Relaxed structures from a DFT study of the reaction Al* + 2 Zn(CH3)2(g) → [2 Zn in Al's place, with 1 CH3 adsorbed]* + Al(CH3)3(g) at a top Al atom (originally bonded to 3 O) on bare α-Al2O3(0001)

They can include metastable forms and reference structures, such as a clean host or a free molecule. Learned potentials proposed many of the starting structures, and made any amorphous part.

A slab (Al55CH3O84Zn2), relaxed in r2SCAN+rVV10 with the first 35 atoms held:
145
Lattice="12.5758 0 0 -6.2879 10.891 0 0 0 27.5" pbc="T T F"
Al 0.001 0 6
Al 8.085 1.556 6
Al 3.594 3.112 6
Al -0.897 4.668 6
Al 7.187 6.224 6
Al 2.696 7.78 6
Al -1.796 9.335 6
O 11.002 0.59 6.137
O 1.299 1.069 6.137
O 3.871 1.453 6.137
O 6.511 2.146 6.137
O 9.383 2.625 6.137
O -0.621 3.009 6.137
O 2.019 3.702 6.137
O 4.892 4.181 6.137
O 7.464 4.565 6.137
O -2.472 5.258 6.137
O 0.401 5.737 6.137
O 2.972 6.121 6.137
O 5.612 6.814 6.137
O -4.091 7.293 6.137
O -1.519 7.677 6.137
O 1.121 8.369 6.137
O 3.994 8.848 6.137
O 6.565 9.233 6.137
O -3.37 9.925 6.137
O -0.498 10.404 6.137
O 2.074 10.789 6.137
Al 5.391 1.038 7.002
Al 0.899 2.594 7.002
Al 8.984 4.149 7.002
Al 4.492 5.705 7.002
Al 0.001 7.261 7.002
Al -4.491 8.817 7.002
Al 3.594 10.373 7.002
Al 2.689 0.516 7.282
Al 10.782 2.076 7.289
Al 6.296 3.63 7.28
Al 1.79 5.189 7.283
Al -2.692 6.739 7.288
Al 5.392 8.303 7.284
Al 0.9 9.852 7.284
O 4.277 0.061 8.284
O 6.79 0.569 8.279
O 9.598 0.937 8.28
O -0.206 1.613 8.276
O 2.317 2.106 8.29
O 5.089 2.496 8.288
O 7.86 3.165 8.292
O 10.385 3.668 8.289
O 0.621 4.043 8.276
O 3.381 4.733 8.276
O 5.894 5.237 8.282
O 8.703 5.595 8.276
O -1.104 6.288 8.281
O 1.415 6.79 8.29
O 4.2 7.159 8.285
O 6.952 7.827 8.294
O -3.099 8.332 8.274
O -0.293 8.726 8.294
O 2.477 9.406 8.274
O 4.993 9.897 8.277
O -4.785 10.261 8.275
Al 8.105 1.549 9.194
Al 3.579 3.126 9.187
Al -0.887 4.665 9.19
Al 7.216 6.21 9.182
Al 2.693 7.81 9.189
Al -1.825 9.317 9.189
Al 6.285 10.889 9.179
Al 5.387 1.03 9.503
Al 4.484 5.716 9.512
Al 0.898 2.579 9.595
Al 9.01 4.146 9.626
Al -0.001 7.262 9.6
Al -4.51 8.811 9.597
Al 3.599 10.386 9.598
O 8.374 0.116 10.471
O 11.178 0.488 10.481
O 1.125 0.953 10.473
O 6.622 2.016 10.492
O 9.167 2.524 10.504
O -0.596 3.21 10.463
O 2.215 3.568 10.461
O 4.71 4.127 10.48
O 7.468 4.783 10.451
O -2.279 5.152 10.479
O 0.231 5.641 10.476
O 3.028 6.302 10.521
O 8.268 7.191 10.466
O -1.514 7.898 10.479
O 1.307 8.264 10.478
O 3.799 8.763 10.468
O 6.55 9.432 10.472
O -3.204 9.804 10.459
O -0.685 10.378 10.522
O 3.952 1.641 10.554
O 5.702 6.644 10.574
Al 6.319 3.649 11.364
Al 2.663 0.484 11.516
Al 10.788 2.087 11.516
Al 1.782 5.185 11.499
Al -2.708 6.719 11.52
Al 5.37 8.327 11.513
Al 0.918 9.866 11.503
Al 8.103 1.573 11.813
Al 3.547 3.119 11.802
Al -0.904 4.659 11.778
Al 7.215 6.216 11.805
Al 2.683 7.812 11.789
Al -1.813 9.321 11.783
Al 6.285 10.879 11.756
Al 5.366 1.012 12.204
Al 4.483 5.758 12.239
O 6.941 0.459 12.583
O -0.381 1.484 12.636
O 2.434 2.001 12.629
O 5.111 2.688 12.613
O 0.647 4.254 12.62
O 3.212 4.664 12.586
O 6.035 5.077 12.617
O -1.289 6.192 12.635
O 1.565 6.686 12.618
O 4.202 7.394 12.615
O 6.764 7.754 12.623
O -2.918 8.235 12.639
O -0.272 8.914 12.609
O 2.296 9.329 12.646
O 5.156 9.798 12.637
O -4.783 10.436 12.63
O -2.215 10.859 12.593
O 9.604 1.147 12.665
O 7.579 3.071 12.652
O -1.888 3.499 12.651
O 8.694 5.901 12.657
Al 0.863 2.596 12.839
Al -0.005 7.263 12.818
Al -4.497 8.786 12.846
Al 3.594 10.387 12.849
Zn 9.057 4.161 13.076
Zn 6.22 3.549 14.098
C 6.236 3.71 16.011
H 5.392 4.316 16.346
H 7.151 4.189 16.365
H 6.162 2.731 16.487

A slab (Al55CH3O84Zn2), relaxed in r2SCAN+rVV10 with the first 35 atoms held:
145
Lattice="12.5758 0 0 -6.2879 10.891 0 0 0 27.5" pbc="T T F"
Al 0.001 0 6
Al 8.085 1.556 6
Al 3.594 3.112 6
Al -0.897 4.668 6
Al 7.187 6.224 6
Al 2.696 7.78 6
Al -1.796 9.335 6
O 11.002 0.59 6.137
O 1.299 1.069 6.137
O 3.871 1.453 6.137
O 6.511 2.146 6.137
O 9.383 2.625 6.137
O -0.621 3.009 6.137
O 2.019 3.702 6.137
O 4.892 4.181 6.137
O 7.464 4.565 6.137
O -2.472 5.258 6.137
O 0.401 5.737 6.137
O 2.972 6.121 6.137
O 5.612 6.814 6.137
O -4.091 7.293 6.137
O -1.519 7.677 6.137
O 1.121 8.369 6.137
O 3.994 8.848 6.137
O 6.565 9.233 6.137
O -3.37 9.925 6.137
O -0.498 10.404 6.137
O 2.074 10.789 6.137
Al 5.391 1.038 7.002
Al 0.899 2.594 7.002
Al 8.984 4.149 7.002
Al 4.492 5.705 7.002
Al 0.001 7.261 7.002
Al -4.491 8.817 7.002
Al 3.594 10.373 7.002
Al 2.689 0.516 7.281
Al 10.782 2.076 7.288
Al 6.296 3.635 7.281
Al 1.793 5.189 7.283
Al -2.694 6.739 7.288
Al 5.391 8.3 7.284
Al 0.9 9.85 7.283
O 4.279 0.059 8.283
O 6.793 0.567 8.279
O 9.6 0.935 8.28
O -0.204 1.613 8.276
O 2.32 2.108 8.294
O 5.092 2.49 8.281
O 7.86 3.163 8.296
O 10.383 3.667 8.289
O 0.621 4.043 8.279
O 3.379 4.737 8.277
O 5.892 5.23 8.282
O 8.697 5.595 8.281
O -1.108 6.288 8.282
O 1.403 6.792 8.28
O 4.202 7.159 8.283
O 6.962 7.837 8.282
O -3.095 8.335 8.273
O -0.294 8.729 8.296
O 2.478 9.402 8.276
O 4.994 9.897 8.279
O -4.78 10.265 8.275
Al 8.11 1.546 9.192
Al 3.589 3.138 9.176
Al -0.891 4.664 9.188
Al 7.196 6.223 9.18
Al 2.691 7.792 9.176
Al -1.825 9.317 9.191
Al -6.287 10.889 9.178
Al 5.389 1.031 9.488
Al 0.902 2.58 9.592
Al 9 4.149 9.625
Al 4.487 5.721 9.571
Al -0.004 7.265 9.595
Al -4.502 8.81 9.591
Al 3.602 10.377 9.593
O 8.38 0.111 10.472
O 11.178 0.482 10.481
O 1.128 0.956 10.475
O 6.62 2.01 10.497
O 9.165 2.524 10.507
O -0.593 3.207 10.464
O 2.221 3.574 10.466
O 4.704 4.093 10.465
O 7.46 4.778 10.464
O -2.281 5.147 10.481
O 0.226 5.645 10.474
O 2.987 6.324 10.485
O 5.764 6.677 10.513
O 8.287 7.196 10.466
O -1.51 7.901 10.483
O 1.298 8.269 10.476
O 3.805 8.752 10.47
O 6.56 9.433 10.468
O -3.201 9.802 10.461
O -0.682 10.39 10.531
O 3.961 1.626 10.557
Al 6.3 3.651 11.363
Al 2.666 0.479 11.521
Al 10.791 2.083 11.515
Al 1.79 5.192 11.472
Al -2.711 6.719 11.516
Al 5.383 8.304 11.477
Al 0.922 9.859 11.508
Al 8.106 1.564 11.808
Al 3.562 3.116 11.782
Al -0.902 4.657 11.775
Al 7.204 6.216 11.78
Al 2.686 7.794 11.756
Al -1.813 9.317 11.793
Al 6.287 10.871 11.755
Al 5.367 0.998 12.133
O 6.939 0.458 12.581
O -0.378 1.478 12.635
O 2.442 2.003 12.62
O 5.12 2.673 12.603
O 0.656 4.256 12.606
O 3.202 4.642 12.625
O 8.683 5.905 12.649
O -1.289 6.188 12.633
O 1.579 6.677 12.621
O 4.2 7.392 12.629
O 6.755 7.743 12.624
O -2.917 8.231 12.645
O -0.268 8.908 12.612
O 2.304 9.311 12.636
O 5.16 9.778 12.622
O -4.783 10.429 12.63
O -2.209 10.858 12.594
O 9.607 1.139 12.663
O 7.584 3.064 12.655
O -1.883 3.495 12.651
O 6.046 5.079 12.653
Al 4.476 5.74 12.687
Al 0.868 2.594 12.811
Al 0.003 7.255 12.797
Al -4.501 8.775 12.829
Al 3.599 10.376 12.818
Zn 9.064 4.172 13.053
Zn 6.286 3.356 14.117
C 6.114 3.624 16.009
H 5.262 4.271 16.231
H 7.005 4.087 16.436
H 5.95 2.673 16.517

A slab (Al55CH3O84Zn2), relaxed in r2SCAN+rVV10 with the first 35 atoms held:
145
Lattice="12.5758 0 0 -6.2879 10.891 0 0 0 27.5" pbc="T T F"
Al 0.001 0 6
Al 8.085 1.556 6
Al 3.594 3.112 6
Al -0.897 4.668 6
Al 7.187 6.224 6
Al 2.696 7.78 6
Al -1.796 9.335 6
O 11.002 0.59 6.137
O 1.299 1.069 6.137
O 3.871 1.453 6.137
O 6.511 2.146 6.137
O 9.383 2.625 6.137
O -0.621 3.009 6.137
O 2.019 3.702 6.137
O 4.892 4.181 6.137
O 7.464 4.565 6.137
O -2.472 5.258 6.137
O 0.401 5.737 6.137
O 2.972 6.121 6.137
O 5.612 6.814 6.137
O -4.091 7.293 6.137
O -1.519 7.677 6.137
O 1.121 8.369 6.137
O 3.994 8.848 6.137
O 6.565 9.233 6.137
O -3.37 9.925 6.137
O -0.498 10.404 6.137
O 2.074 10.789 6.137
Al 5.391 1.038 7.002
Al 0.899 2.594 7.002
Al 8.984 4.149 7.002
Al 4.492 5.705 7.002
Al 0.001 7.261 7.002
Al -4.491 8.817 7.002
Al 3.594 10.373 7.002
Al 2.7 0.517 7.282
Al 10.781 2.082 7.28
Al 6.289 3.635 7.286
Al 1.797 5.186 7.285
Al -2.696 6.742 7.288
Al 5.393 8.292 7.283
Al 0.894 9.852 7.282
O 4.288 0.06 8.277
O 6.814 0.551 8.294
O 9.585 0.93 8.283
O -0.218 1.605 8.29
O 2.3 2.114 8.283
O 5.111 2.485 8.276
O 7.867 3.185 8.276
O 10.387 3.669 8.285
O 0.609 4.039 8.28
O 3.378 4.729 8.284
O 5.889 5.238 8.28
O 8.697 5.604 8.288
O -1.116 6.284 8.282
O 1.397 6.777 8.276
O 4.195 7.171 8.293
O 6.969 7.848 8.275
O -3.087 8.345 8.276
O -0.286 8.709 8.277
O 2.482 9.394 8.286
O 4.994 9.901 8.278
O -4.772 10.277 8.281
Al 8.078 1.592 9.177
Al 3.61 3.108 9.176
Al -0.902 4.673 9.184
Al 7.185 6.233 9.19
Al 2.669 7.763 9.188
Al -1.791 9.329 9.178
Al -6.27 10.878 9.182
Al 3.594 10.366 9.499
Al 5.398 1.025 9.593
Al 0.911 2.593 9.564
Al 8.971 4.175 9.622
Al 4.498 5.706 9.595
Al -0.014 7.251 9.595
Al -4.48 8.816 9.59
O 9.185 2.52 10.45
O 11.135 0.465 10.494
O 1.093 0.993 10.515
O 3.882 1.658 10.461
O 6.703 2.004 10.466
O -0.599 3.195 10.468
O 2.184 3.581 10.482
O 4.711 4.081 10.477
O 7.46 4.785 10.481
O -2.286 5.126 10.501
O 0.209 5.63 10.477
O 2.978 6.339 10.476
O 5.78 6.714 10.479
O 8.298 7.212 10.464
O -1.516 7.876 10.482
O 1.29 8.239 10.468
O 3.808 8.822 10.529
O 6.58 9.456 10.459
O -3.185 9.824 10.468
O -0.665 10.292 10.473
O 8.472 0.056 10.579
Al 10.756 2.106 11.346
Al 2.721 0.507 11.484
Al 6.314 3.632 11.518
Al 1.785 5.183 11.473
Al -2.71 6.74 11.514
Al 5.403 8.287 11.503
Al 0.881 9.817 11.517
Al 3.606 3.11 11.748
Al 8.071 1.581 11.798
Al -0.926 4.66 11.788
Al 7.196 6.223 11.779
Al 2.671 7.749 11.795
Al -1.787 9.339 11.755
Al 6.309 10.852 11.783
Al 3.555 10.326 12.172
O 6.964 0.424 12.62
O 9.65 1.12 12.606
O 2.495 1.988 12.612
Al 0.928 2.587 12.642
O 5.096 2.693 12.626
O 0.62 4.241 12.609
O 3.188 4.633 12.611
O 6.064 5.121 12.638
O 1.551 6.646 12.636
O 4.208 7.343 12.617
O 6.774 7.768 12.625
O -2.892 8.262 12.635
O -0.287 8.897 12.637
O 2.278 9.278 12.611
O 5.136 9.79 12.577
O -4.748 10.452 12.63
O -2.168 10.87 12.616
O -0.394 1.506 12.663
O 7.61 3.018 12.659
O -1.954 3.46 12.654
O 8.692 5.953 12.653
O -1.304 6.173 12.656
Al 5.41 1.049 12.82
Al 4.489 5.692 12.801
Al -0.015 7.244 12.822
Al -4.477 8.79 12.826
Zn 8.936 4.21 13.057
Zn 10.711 1.991 14.097
C 10.714 2.027 16.018
H 10.566 1.021 16.416
H -0.919 2.412 16.41
H 9.912 2.659 16.403

A slab (Al55CH3O84Zn2), relaxed in r2SCAN+rVV10 with the first 35 atoms held:
145
Lattice="12.5758 0 0 -6.2879 10.891 0 0 0 27.5" pbc="T T F"
Al 0.001 0 6
Al 8.085 1.556 6
Al 3.594 3.112 6
Al -0.897 4.668 6
Al 7.187 6.224 6
Al 2.696 7.78 6
Al -1.796 9.335 6
O 11.002 0.59 6.137
O 1.299 1.069 6.137
O 3.871 1.453 6.137
O 6.511 2.146 6.137
O 9.383 2.625 6.137
O -0.621 3.009 6.137
O 2.019 3.702 6.137
O 4.892 4.181 6.137
O 7.464 4.565 6.137
O -2.472 5.258 6.137
O 0.401 5.737 6.137
O 2.972 6.121 6.137
O 5.612 6.814 6.137
O -4.091 7.293 6.137
O -1.519 7.677 6.137
O 1.121 8.369 6.137
O 3.994 8.848 6.137
O 6.565 9.233 6.137
O -3.37 9.925 6.137
O -0.498 10.404 6.137
O 2.074 10.789 6.137
Al 5.391 1.038 7.002
Al 0.899 2.594 7.002
Al 8.984 4.149 7.002
Al 4.492 5.705 7.002
Al 0.001 7.261 7.002
Al -4.491 8.817 7.002
Al 3.594 10.373 7.002
Al 2.689 0.516 7.281
Al 10.783 2.076 7.288
Al 6.296 3.635 7.281
Al 1.793 5.189 7.283
Al -2.694 6.739 7.288
Al 5.391 8.3 7.284
Al 0.901 9.85 7.283
O 4.279 0.059 8.284
O 6.793 0.567 8.279
O 9.6 0.935 8.28
O -0.204 1.613 8.276
O 2.321 2.109 8.294
O 5.092 2.49 8.281
O 7.86 3.163 8.296
O 10.384 3.667 8.289
O 0.621 4.043 8.279
O 3.379 4.737 8.276
O 5.891 5.23 8.282
O 8.697 5.595 8.282
O -1.108 6.288 8.282
O 1.403 6.792 8.28
O 4.203 7.159 8.283
O 6.963 7.837 8.282
O -3.095 8.335 8.273
O -0.294 8.73 8.296
O 2.478 9.402 8.276
O 4.994 9.897 8.279
O -4.779 10.266 8.275
Al 8.11 1.547 9.192
Al 3.589 3.139 9.175
Al -0.89 4.665 9.188
Al 7.195 6.223 9.181
Al 2.691 7.792 9.176
Al -1.825 9.317 9.191
Al -6.286 10.889 9.177
Al 5.389 1.031 9.488
Al 0.903 2.58 9.592
Al 9 4.15 9.625
Al 4.487 5.722 9.57
Al -0.004 7.265 9.595
Al -4.501 8.81 9.591
Al 3.602 10.377 9.593
O 8.38 0.111 10.472
O 11.178 0.483 10.481
O 1.129 0.956 10.475
O 6.62 2.01 10.496
O 9.166 2.524 10.506
O -0.593 3.207 10.463
O 2.222 3.574 10.466
O 4.704 4.093 10.465
O 7.46 4.778 10.464
O -2.281 5.147 10.481
O 0.227 5.645 10.474
O 2.987 6.325 10.484
O 5.765 6.677 10.513
O 8.287 7.196 10.467
O -1.51 7.902 10.483
O 1.298 8.269 10.476
O 3.806 8.752 10.47
O 6.561 9.434 10.468
O -3.2 9.802 10.461
O -0.681 10.391 10.533
O 3.961 1.625 10.558
Al 6.299 3.652 11.363
Al 2.667 0.479 11.522
Al 10.791 2.083 11.514
Al 1.791 5.192 11.472
Al -2.71 6.718 11.516
Al 5.383 8.304 11.476
Al 0.923 9.86 11.508
Al 8.107 1.564 11.807
Al 3.563 3.116 11.782
Al -0.901 4.657 11.774
Al 7.204 6.215 11.782
Al 2.686 7.794 11.755
Al -1.813 9.316 11.793
Al 6.288 10.871 11.755
Al 5.367 0.997 12.131
O 6.939 0.46 12.582
O -0.377 1.478 12.635
O 2.443 2.004 12.621
O 5.121 2.673 12.603
O 0.656 4.256 12.606
O 3.203 4.642 12.624
O 8.683 5.905 12.65
O -1.288 6.188 12.634
O 1.58 6.677 12.62
O 4.201 7.391 12.627
O 6.754 7.743 12.625
O -2.917 8.23 12.646
O -0.268 8.908 12.613
O 2.304 9.311 12.636
O 5.16 9.778 12.622
O -4.782 10.429 12.631
O -2.209 10.858 12.594
O 9.608 1.139 12.663
O 7.586 3.065 12.654
O -1.882 3.495 12.651
O 6.046 5.079 12.654
Al 4.477 5.74 12.689
Al 0.869 2.595 12.811
Al 0.004 7.256 12.797
Al -4.501 8.775 12.828
Al 3.599 10.376 12.817
Zn 9.066 4.172 13.054
Zn 6.291 3.342 14.119
C 6.138 3.598 16.014
H 5.097 3.507 16.332
H 6.5 4.584 16.311
H 6.718 2.85 16.557

A slab (Al55CH3O84Zn2), relaxed in r2SCAN+rVV10 with the first 35 atoms held:
145
Lattice="12.5758 0 0 -6.2879 10.891 0 0 0 27.5" pbc="T T F"
Al 0.001 0 6
Al 8.085 1.556 6
Al 3.594 3.112 6
Al -0.897 4.668 6
Al 7.187 6.224 6
Al 2.696 7.78 6
Al -1.796 9.335 6
O 11.002 0.59 6.137
O 1.299 1.069 6.137
O 3.871 1.453 6.137
O 6.511 2.146 6.137
O 9.383 2.625 6.137
O -0.621 3.009 6.137
O 2.019 3.702 6.137
O 4.892 4.181 6.137
O 7.464 4.565 6.137
O -2.472 5.258 6.137
O 0.401 5.737 6.137
O 2.972 6.121 6.137
O 5.612 6.814 6.137
O -4.091 7.293 6.137
O -1.519 7.677 6.137
O 1.121 8.369 6.137
O 3.994 8.848 6.137
O 6.565 9.233 6.137
O -3.37 9.925 6.137
O -0.498 10.404 6.137
O 2.074 10.789 6.137
Al 5.391 1.038 7.002
Al 0.899 2.594 7.002
Al 8.984 4.149 7.002
Al 4.492 5.705 7.002
Al 0.001 7.261 7.002
Al -4.491 8.817 7.002
Al 3.594 10.373 7.002
Al 2.695 0.524 7.282
Al 10.776 2.073 7.286
Al 6.29 3.629 7.288
Al 1.801 5.183 7.282
Al -2.7 6.74 7.28
Al 5.391 8.299 7.285
Al 0.904 9.859 7.283
O 4.266 0.063 8.281
O 6.788 0.555 8.275
O 9.588 0.925 8.28
O -0.215 1.628 8.276
O 2.297 2.127 8.277
O 5.098 2.489 8.276
O 7.867 3.174 8.288
O 10.378 3.665 8.276
O 0.609 4.069 8.293
O 3.382 4.733 8.277
O 5.897 5.226 8.282
O 8.698 5.605 8.285
O -1.105 6.28 8.283
O 1.405 6.788 8.286
O 4.214 7.156 8.276
O 6.979 7.842 8.28
O -3.077 8.344 8.29
O -0.291 8.71 8.278
O 2.473 9.382 8.292
O 4.998 9.896 8.284
O -4.776 10.27 8.283
Al -0.003 0.017 9.177
Al 8.078 1.549 9.19
Al 3.597 3.119 9.177
Al -0.924 4.644 9.177
Al 7.185 6.217 9.184
Al 2.723 7.765 9.188
Al -1.792 9.356 9.182
Al 0.007 7.265 9.5
Al 5.386 1.047 9.59
Al 0.907 2.606 9.593
Al 8.968 4.125 9.622
Al 4.508 5.697 9.595
Al -4.496 8.827 9.563
Al 3.591 10.377 9.595
O -2.282 5.139 10.45
O 8.364 0.093 10.479
O 11.179 0.483 10.476
O 1.116 0.978 10.461
O 3.865 1.664 10.469
O 6.674 2.024 10.464
O 9.195 2.512 10.481
O -0.594 3.247 10.466
O 2.2 3.613 10.473
O 4.718 4.084 10.482
O 7.485 4.793 10.501
O 3 6.333 10.467
O 5.801 6.7 10.476
O 8.313 7.219 10.469
O -1.477 7.855 10.494
O 1.238 8.223 10.528
O 3.802 8.744 10.476
O 6.589 9.435 10.484
O -3.203 9.784 10.517
O -0.698 10.305 10.459
O 0.209 5.752 10.578
Al -2.708 6.705 11.347
Al 2.693 0.548 11.485
Al 10.766 2.096 11.518
Al 6.299 3.617 11.513
Al 1.838 5.19 11.516
Al 5.399 8.289 11.474
Al 0.902 9.87 11.503
Al -0.005 0.013 11.749
Al 8.081 1.564 11.779
Al 3.586 3.118 11.754
Al -0.912 4.643 11.798
Al 7.207 6.202 11.789
Al 2.734 7.774 11.794
Al -1.771 9.372 11.784
Al 0.06 7.25 12.178
O 6.954 0.426 12.624
O 9.602 1.134 12.638
O -0.388 1.511 12.626
O 2.451 2.023 12.617
O 5.071 2.7 12.635
O 0.643 4.263 12.62
O 3.219 4.638 12.637
O -1.303 6.241 12.607
O 1.607 6.669 12.611
O 4.249 7.355 12.636
O 6.798 7.751 12.608
Al -4.5 8.846 12.624
O -0.266 8.888 12.578
O 2.317 9.308 12.618
O 5.174 9.78 12.611
O -4.764 10.504 12.611
O -2.184 10.889 12.63
O 7.567 2.995 12.653
O -1.926 3.525 12.658
O 6.086 5.118 12.657
O 8.761 5.912 12.654
O -2.903 8.24 12.662
Al 5.407 1.063 12.827
Al 0.879 2.606 12.819
Al 4.514 5.699 12.823
Al 3.606 10.376 12.802
Zn 8.956 4.077 13.059
Zn -2.596 6.726 14.098
C -2.599 6.697 16.019
H -2.742 5.683 16.398
H -1.644 7.064 16.401
H -3.393 7.321 16.432
